First-principles data

r²SCAN run on LaCu7O12 [Im-3] finished: shear modulus μ = 95.6 GPa, tensile modulus = 248 GPa, Poisson's ratio (μ) = 0.30, D_calc = 6.65 g cm⁻³, bulk modulus under hydrostatic loading = 202 GPa, universal anisotropy factor A_U = 0.02
r²SCAN run on Y4PtAl3 [Pmm2] finished: shear modulus μ = 36.1 GPa, tensile modulus = 92.5 GPa, Poisson's ratio (μ) = 0.28, D_calc = 5.43 g cm⁻³, bulk modulus under hydrostatic loading = 68.5 GPa, universal anisotropy factor A_U = 1.5